compound; system; theory; remark; result
the reaction RuCp2* → Ru(Cp)* + (Cp)* on Al-terminated RuAl(100) precovered with 16.1 H per nm²; 1.61 nm² cell; optB88-vdW//rev-vdW-DF2; "the same calculation in rev-vdW-DF2 missed its lab check on clean surfaces' barriers; the saddle is mainly another motion than the bond's breaking"; activation energy (Ea) relative to the adsorbed reactant state 1.32 eV
reaction Rh(EtCp)(chd)* → Rh(chd)* + (EtCp)* on Rh(100); chd: 1,3-cyclohexadiene; rev-vdW-DF2; "this method missed its lab check; the path may rise further; only an estimate, as no saddle converged"; "activation energy (Ea) relative to the adsorbed reactant state 0.17 eV; ETS relative to the gas-phase reactant -1.69 eV"
decomposition of adsorbed CCHCHCHC to adsorbed CHCHCHC and adsorbed atomic carbon on the Pt(111) surface; -; r2SCAN+rVV10//rev-vdW-DF2; "the same calculation in rev-vdW-DF2 missed its lab check; the barrier may be too low, as DFT didn't follow the whole path"; activation energy (Ea) relative to the adsorbed reactant state 1.47 eV
the reaction Ir(acac)(CO)2* → Ir(CO)2* + acac* on Ir(111) precovered with 15.5 Zn per nm²; 1.61 nm² cell, acac: acetylacetonate; r2SCAN+rVV10//rev-vdW-DF2; "the same calculation in rev-vdW-DF2 missed its lab check on clean surfaces' barriers; DFT didn't follow the whole path"; "activation energy (Ea) relative to the adsorbed reactant state 0.52 eV; ETS relative to the gas-phase reactant -0.62 eV"
reaction Ru(C6H6)(chd)* → Ru(C6H6)* + chd* on Ru(10-15) precovered with 11.8 H per nm²; 1.69 nm² cell, chd: 1,3-cyclohexadiene; r2SCAN+rVV10//rev-vdW-DF2; "the same calculation in rev-vdW-DF2 missed its lab check on clean surfaces' barriers; an adsorbate's ring lies on the surface, and has nearly left its metal; DFT didn't follow the whole path"; activation energy (Ea) relative to the adsorbed reactant state 0.52 eV
the reaction SiHCl3* → SiCl3* + H* on Co/Si-terminated CoSi(100) precovered with 3.2 Me-amd per nm²; 1.56 nm² cell, Me-amd: N,N'-dimethylacetamidinate; rev-vdW-DF2; "this method missed its lab check on clean surfaces' barriers; the layer has a lower arrangement that the search missed; a lower path may have been missed; the saddle is mainly another motion than the bond's breaking"; "activation energy (Ea) relative to the adsorbed reactant state 0.65 eV; ETS relative to the gas-phase reactant 0.09 eV"
reaction MoH2Cp2* → MoH2(cyclo[CCHCHCHCH])(Cp)* + H* on Mo/Si-terminated tetragonal MoSi2(110); -; RPBE//rev-vdW-DF2; -; "activation energy (Ea) relative to the adsorbed reactant state 0.61 eV; ETS relative to the gas-phase reactant -0.18 eV"
reaction Cu(Cp)* → Cu* + (Cp)* on Al/Cu-terminated η2-CuAl(001) (axes b < c < a); -; RPBE//rev-vdW-DF2; -; activation energy (Ea) relative to the adsorbed reactant state 0.64 eV
reaction Al(Me-amd)* → Al* + Me-amd* on Al/Cu-terminated θ-CuAl2(101); Me-amd: N,N'-dimethylacetamidinate; optB88-vdW//rev-vdW-DF2; the same calculation in rev-vdW-DF2 missed its lab check; activation energy (Ea) relative to the adsorbed reactant state 0.55 eV
surface reaction Al(CH₃)Br* → Al(CH₃)* + Br* on aluminum-terminated D023-ZrAl₃(110); -; rev-vdW-DF2; this method missed its lab check; activation energy (Ea) relative to the adsorbed reactant state 0.06 eV
reaction TiCpCl3* → TiCl3* + (Cp)* on Si-terminated C54-TiSi2(111) precovered with 17.6 Ti per nm²; slab cell with a surface area of 1.36 nm²; optB88-vdW//rev-vdW-DF2; "the same calculation in rev-vdW-DF2 missed its lab check on clean surfaces' barriers; the program warned about an electronic state; an adsorbed state may be short-lived; it may split as it lands; DFT didn't follow the whole path"; activation energy (Ea) relative to the adsorbed reactant state 0.70 eV
the reaction Mo(acac)3* → Mo(CH3C(O)CC(CH3)O)(acac)2* + H* on Mo(110) precovered with 3.4 C2H5 per nm²; 1.75 nm² cell, acac: acetylacetonate; optB88-vdW//rev-vdW-DF2; the same calculation in rev-vdW-DF2 missed its lab check on clean surfaces' barriers; "activation energy (Ea) relative to the adsorbed reactant state 0.21 eV; ETS relative to the gas-phase reactant -3.73 eV; transition-state energy relative to that on the clean surface, both referenced to the gas phase 2.13 eV"
the reaction Hf(NH)F2* → Hf(NH)F* + F* on Hf/N-terminated HfN(100); -; optB88-vdW//rev-vdW-DF2; the same calculation in rev-vdW-DF2 missed its lab check; activation energy (Ea) relative to the adsorbed reactant state 0.85 eV
reaction Ni(tmeda)Cl* → Ni(tmeda)* + Cl* on Al-terminated NiAl(100); tmeda: tetramethylethylenediamine; r2SCAN+rVV10//rev-vdW-DF2; the same calculation in rev-vdW-DF2 missed its lab check; activation energy (Ea) relative to the adsorbed reactant state 0.23 eV
reaction Si2H6* → 2 SiH3* on Ni/Si-terminated NiSi(010) (axes b < a < c); -; rev-vdW-DF2; "this method missed its lab check; an adsorbate has partly split"; activation energy (Ea) relative to the adsorbed reactant state 0.42 eV
the reaction CH3CH(CH3)NH2* → CH3CH(CH3)NH* + H* on Co/Si-terminated CoSi2(110); -; optB88-vdW//rev-vdW-DF2; the same calculation in rev-vdW-DF2 missed its lab check; "activation energy (Ea) relative to the adsorbed reactant state 0.92 eV; ETS relative to the gas-phase reactant -0.42 eV"